[r2SCAN+SOC] CoHf3SSeTi3 (P-6), (0001)-plane biaxial strain: -0.8%: atomic volume = 16.2 A^3/atom
[vdW-DF-cx] As3Mo2 (C2/m): theoretical VBM–CBM gap = 0.00 eV